Cu2O(NO3)F (Fdd2) (element: Cu) was studied in r2SCAN+U+V (U and V by linear response), where its maximum local magnetic moment (r2SCAN+U+V) equals 0.76 Bohr magnetons.

Within r2SCAN+U+V (U and V by linear response), Co1 Cu1 F7 Sr1 (#15) (element: Cu) is found to have a maximum local magnetic moment (r2SCAN+U+V) of 3.13 Bohr magnetons.

Within r2SCAN+U+V (U and V by linear response), Cr1 F5 V1 (#15) (element: V) is found to have a maximum local magnetic moment (r2SCAN+U+V) of 3.12 Bohr magnetons.

Sr2CrOsO6 (R-3) (element: Cr) was studied in r2SCAN+U+V (U and V by linear response), where its maximum local magnetic moment (r2SCAN+U+V) equals 2.41 Bohr magnetons.